{"compound": "monoclinic bis(pentafluorophenyl)tellurium", "space_group": "No. 4", "method": "DFT-r2SCAN", "density [g/cm³]": 2.36, "energy above competing phases [meV/atom]": 409, "cohesive energy [eV/atom]": 5.18}
{"compound": "tetragonal Co4U3Ge7", "space_group": "No. 139", "method": "DFT-r2SCAN", "elongation of the equilibrium shape": 1, "flatness of the equilibrium shape": 1.03, "mean surface energy of the equilibrium shape [J/m²]": 1.38, "formation energy of a 5 nm particle [eV per atom]": -0.182}